Simulation summary

## amorphous indium gallium zinc oxide with an atomic ratio of In:Ga:Zn = 3:1:1, O atom (bonded to 1 In and 2 Zn; 3.06 Å from the defect) at an O vacancy (charge +2; the missing O was bonded to 2 In and 2 Zn; nearest metals Zn at 2.1 Å, In at 2.2 Å, In at 2.4 Å, Zn at 3.1 Å and In at 3.8 Å)
HSE06 on r²SCAN geometries results
remark: such values missed their lab check; a learned potential made the glass
electric quadrupole coupling constant C_Q of the O-17 nucleus: 4.91 MHz

## amorphous ternary oxide containing gallium and zinc in a mole ratio of 5 to 1, O atom (bonded to 3 Ga; 3.20 Å from the defect) at interstitial H (charge +1; as a hydroxyl; nearest metals Ga at 2.4 Å, Ga at 2.5 Å, Ga at 2.9 Å, Ga at 3.0 Å and Ga at 3.0 Å)
HSE06 on r²SCAN geometries results
remark: such values missed their lab check; a learned potential made the glass
electric quadrupole coupling constant C_Q of the O-17 nucleus: 6.22 MHz

## amorphous ternary oxide containing indium and zinc in a mole ratio of 2 to 1, O atom (bonded to 3 In and 1 Zn; 2.52 Å from the defect) at an O vacancy (charge +2; the missing O was bonded to 2 In and 1 Zn; nearest metals In at 2.1 Å, Zn at 2.4 Å, In at 3.0 Å, Zn at 3.0 Å and In at 3.2 Å)
HSE06 on r²SCAN geometries results
remark: such values missed their lab check; a learned potential made the glass; includes a lasting rearrangement of the glass
electric quadrupole coupling constant C_Q of the O-17 nucleus: 4.41 MHz

## a-InGaZnO₄ (cooling rate 3 K/ps), O atom (bonded to 3 In and 1 Ga; 2.75 Å from the defect) at an O vacancy (charge +2; the missing O was bonded to 3 Ga; nearest metals Ga at 1.6 Å, Ga at 2.1 Å, Ga at 2.7 Å, Ga at 2.7 Å and In at 3.2 Å)
r²SCAN results
remark: such values missed their lab check; a learned potential made the glass; includes a lasting rearrangement of the glass
electric quadrupole coupling constant C_Q of the O-17 nucleus: 2.91 MHz
electric field gradient asymmetry parameter: 0.21

## amorphous Ga-Zn oxide (Ga:Zn = 2:1), O atom (bonded to 1 Ga and 2 Zn at 1.86 to 2.00 Å), defect-free, quenched sample 7
r²SCAN results
remark: such values missed their lab check; a learned potential made the glass
electric quadrupole coupling constant C_Q of the O-17 nucleus: -3.38 MHz
electric field gradient asymmetry parameter: 0.87

## amorphous In-Ga-Zn oxide (In:Ga:Zn = 2:3:1), O atom (bonded to 2 In and 1 Ga; 2.47 Å from the defect) at interstitial H (charge -1; as H on metal; nearest metals Zn at 1.7 Å, Ga at 2.0 Å, In at 2.2 Å, In at 2.3 Å and Zn at 2.9 Å)
r²SCAN results
remark: such values missed their lab check; a learned potential made the glass; usually not the lowest form at this charge
electric quadrupole coupling constant C_Q of the O-17 nucleus: 5.01 MHz
electric field gradient asymmetry parameter: 0.48

## amorphous indium gallium zinc oxide with an atomic ratio of In:Ga:Zn = 5:1:3, O atom (bonded to 2 In and 1 Ga; 3.23 Å from the defect) at an O vacancy (charge +2; the missing O was bonded to 2 In and 2 Zn; nearest metals Zn at 1.8 Å, Zn at 2.0 Å, In at 2.4 Å, In at 2.4 Å and Ga at 3.1 Å)
r²SCAN results
remark: such values missed their lab check; a learned potential made the glass; includes a lasting rearrangement of the glass
electric quadrupole coupling constant C_Q of the O-17 nucleus: 4.48 MHz
electric field gradient asymmetry parameter: 0.26

## amorphous In-Ga-Zn oxide (In:Ga:Zn = 3:2:1), O atom (bonded to 3 In and 1 Ga; 2.46 Å from the defect) at an O vacancy (charge +2; the missing O was bonded to 1 In, 1 Ga and 2 Zn; nearest metals Ga at 2.3 Å, Zn at 2.3 Å, Zn at 2.5 Å, In at 2.6 Å and Zn at 3.1 Å)
r²SCAN results
remark: such values missed their lab check; a learned potential made the glass; the sign means little, as η is near 1
electric quadrupole coupling constant C_Q of the O-17 nucleus: 3.39 MHz
electric field gradient asymmetry parameter: 0.90

## amorphous ternary oxide containing gallium and zinc in a mole ratio of 1 to 2, O atom (of a hydroxyl; neighbours Ga at 1.90 Å (which has 4 O), Zn at 2.04 Å (4 O), Zn at 2.26 Å (5 O); H at 1.011 Å; 1.01 Å from the defect) at interstitial H (charge +1; as a hydroxyl; nearest metals Zn at 2.3 Å, Zn at 2.5 Å, Ga at 2.6 Å, Zn at 2.8 Å and Zn at 2.9 Å)
LAK on r²SCAN geometries results
remark: such values missed their lab check; a learned potential made the glass
electric quadrupole coupling constant C_Q of the O-17 nucleus: -4.25 MHz
electric field gradient asymmetry parameter: 0.44

## amorphous ternary oxide containing indium and gallium in a mole ratio of 1 to 5, O atom (bonded to 1 In and 2 Ga; 3.66 Å from the defect) at interstitial H (charge +1; as a hydroxyl; nearest metals Ga at 2.3 Å, Ga at 2.6 Å, Ga at 2.8 Å, Ga at 2.8 Å and Ga at 2.8 Å)
r²SCAN results
remark: such values missed their lab check; a learned potential made the glass
electric quadrupole coupling constant C_Q of the O-17 nucleus: 5.50 MHz
electric field gradient asymmetry parameter: 0.30

## amorphous In-Zn oxide (In:Zn = 5:1), O atom (bonded to 3 In and 1 Zn; 3.11 Å from the defect) at an O vacancy (charge +2; the missing O was bonded to 3 In; nearest metals In at 2.5 Å, In at 2.6 Å, In at 2.6 Å, In at 3.4 Å and In at 3.4 Å)
LAK on r²SCAN geometries results
remark: such values missed their lab check; a learned potential made the glass
electric quadrupole coupling constant C_Q of the O-17 nucleus: 3.00 MHz

## Ga₂O₃ in the amorphous phase, O atom (bonded to 3 Ga; 3.05 Å from the defect) at interstitial H (charge -1; as a hydroxyl; nearest metals Ga at 2.4 Å, Ga at 2.4 Å, Ga at 2.9 Å, Ga at 3.3 Å and Ga at 3.4 Å)
HSE06 on r²SCAN geometries results
remark: such values missed their lab check; a learned potential made the glass; metals trap two of the electrons; includes a lasting rearrangement of the glass
electric quadrupole coupling constant C_Q of the O-17 nucleus: 5.82 MHz

## amorphous indium gallium zinc oxide with an atomic ratio of In:Ga:Zn = 1:4:1, O atom (bonded to 3 Ga at 1.83 to 1.94 Å), defect-free, quenched sample 6
r²SCAN results
remark: such values missed their lab check; a learned potential made the glass
electric quadrupole coupling constant C_Q of the O-17 nucleus: 5.68 MHz
electric field gradient asymmetry parameter: 0.13

## amorphous Ga-Zn oxide (Ga:Zn = 1:1), O atom (bonded to 3 Ga at 1.83 to 2.11 Å), defect-free, quenched sample 7
HSE06 on r²SCAN geometries results
remark: such values missed their lab check; a learned potential made the glass
electric quadrupole coupling constant C_Q of the O-17 nucleus: 5.35 MHz

## amorphous indium gallium zinc oxide with an atomic ratio of In:Ga:Zn = 2:1:1, O atom (bonded to 2 In, 1 Ga and 1 Zn; 3.93 Å from the defect) at interstitial H (charge -1; as a hydroxyl; nearest metals Zn at 2.6 Å, Ga at 2.7 Å, In at 2.7 Å, In at 2.7 Å and Zn at 3.1 Å)
r²SCAN results
remark: such values missed their lab check; a learned potential made the glass; it may ionize in a larger cell; metals trap two of the electrons, and in HSE06 such forms are almost never as stable as charge +1
electric quadrupole coupling constant C_Q of the O-17 nucleus: -2.57 MHz
electric field gradient asymmetry parameter: 0.58

## amorphous ternary oxide containing gallium and zinc in a mole ratio of 1 to 5, O atom (bonded to 1 Ga and 3 Zn; 2.83 Å from the defect) at interstitial H (charge -1; as H on metal; nearest metals Zn at 1.6 Å, Zn at 1.7 Å, Ga at 3.3 Å, Zn at 3.4 Å and Zn at 3.5 Å)
HSE06 on r²SCAN geometries results
remark: such values missed their lab check; a learned potential made the glass; usually not the lowest form at this charge; includes a lasting rearrangement of the glass
electric quadrupole coupling constant C_Q of the O-17 nucleus: -3.02 MHz

## amorphous ternary oxide containing indium and zinc in a mole ratio of 1 to 5, O atom (bonded to 4 Zn at 1.94 to 2.03 Å), defect-free, quenched sample 3
r²SCAN results
remark: such values missed their lab check; a learned potential made the glass
electric quadrupole coupling constant C_Q of the O-17 nucleus: -2.36 MHz
electric field gradient asymmetry parameter: 0.67

## amorphous ternary oxide containing indium and gallium in a mole ratio of 2 to 1, O atom (bonded to 4 In; to 4 In and 1 Ga without the defect; 3.59 Å from the defect) at interstitial H (charge +1; as a hydroxyl; nearest metals In at 2.5 Å, In at 2.5 Å, In at 2.6 Å, In at 2.9 Å and Ga at 3.0 Å)
HSE06 on r²SCAN geometries results
remark: such values missed their lab check; a learned potential made the glass; the sign means little, as η is near 1
electric quadrupole coupling constant C_Q of the O-17 nucleus: 1.77 MHz

## amorphous ternary oxide containing indium and zinc in a mole ratio of 1 to 3, O atom (bonded to 5 Zn; 2.94 Å from the defect) at interstitial H (charge -1; as H on metal; nearest metals Zn at 1.6 Å, In at 1.9 Å, Zn at 2.7 Å, Zn at 3.0 Å and Zn at 3.1 Å)
r²SCAN results
remark: such values missed their lab check; a learned potential made the glass; usually not the lowest form at this charge
electric quadrupole coupling constant C_Q of the O-17 nucleus: 2.41 MHz
electric field gradient asymmetry parameter: 0.27

## amorphous ternary oxide containing indium and zinc in a mole ratio of 1 to 2, O atom (bonded to 1 In and 3 Zn at 1.96 to 2.23 Å) (the lower in coupling of 2 such), defect-free, quenched sample 4
r²SCAN results
remark: such values missed their lab check; a learned potential made the glass; the sign means little, as η is near 1
electric quadrupole coupling constant C_Q of the O-17 nucleus: 2.25 MHz
electric field gradient asymmetry parameter: 0.90

## amorphous indium gallium zinc oxide with an atomic ratio of In:Ga:Zn = 2:1:3, O atom (bonded to 1 In, 1 Ga and 1 Zn; 3.61 Å from the defect) at interstitial H (charge +1; as a hydroxyl; nearest metals Ga at 2.4 Å, In at 2.5 Å, Zn at 2.6 Å, Zn at 2.7 Å and In at 3.2 Å)
r²SCAN results
remark: such values missed their lab check; a learned potential made the glass; includes a lasting rearrangement of the glass
electric quadrupole coupling constant C_Q of the O-17 nucleus: 4.82 MHz
electric field gradient asymmetry parameter: 0.48

## amorphous In-Ga oxide (In:Ga = 1:2), O atom (bonded to 1 In and 3 Ga at 1.90 to 2.59 Å), defect-free, quenched sample 3
r²SCAN results
remark: such values missed their lab check; a learned potential made the glass
electric quadrupole coupling constant C_Q of the O-17 nucleus: 3.90 MHz
electric field gradient asymmetry parameter: 0.29

## amorphous In-Ga oxide (In:Ga = 3:1), O atom (bonded to 3 In; 2.56 Å from the defect) at interstitial H (charge -1; as H on metal; nearest metals In at 1.8 Å, In at 1.9 Å, Ga at 2.8 Å, In at 3.1 Å and In at 3.4 Å)
HSE06 on r²SCAN geometries results
remark: such values missed their lab check; a learned potential made the glass; usually not the lowest form at this charge
electric quadrupole coupling constant C_Q of the O-17 nucleus: 3.40 MHz

## amorphous indium gallium zinc oxide with an atomic ratio of In:Ga:Zn = 1:2:1, O atom (bonded to 2 In and 1 Ga; 3.32 Å from the defect) at an O vacancy with one H 2.3 Å away (charge -1; as H on metal; the missing O was bonded to 1 In, 2 Ga and 1 Zn; the metals nearest to the vacant site are Ga at 1.6 Å, In at 1.7 Å, Ga at 2.5 Å, Zn at 2.6 Å and In at 3.7 Å)
LAK on r²SCAN geometries results
remark: such values missed their lab check; a learned potential made the glass; metals trap two of the electrons, and in HSE06 such forms are almost never as stable as charge +1
electric quadrupole coupling constant C_Q of the O-17 nucleus: 3.90 MHz